DFT results

fluorinated β-Ga2O3(010), with 2.9 terminal F and 8.7 bridging F per nm², surface Ga atom (bonded to 3 F and 3 O; 1.5 Å below the adsorbate-free surface's top heavy atom) beside reacted SiMe3Cl (split into C3H9Si (on F) and Cl (on Ga)), coverage 0.73 per nm²
functional: r²SCAN+rVV10
remark: the surface is metastable, as it has a lower form; other products may be lower
minimum Ga–F bond length: 1.78 Å
longest Ga–F bond length: 2.05 Å
minimum Ga–O bond length: 1.88 Å
longest Ga–O bond length: 2.09 Å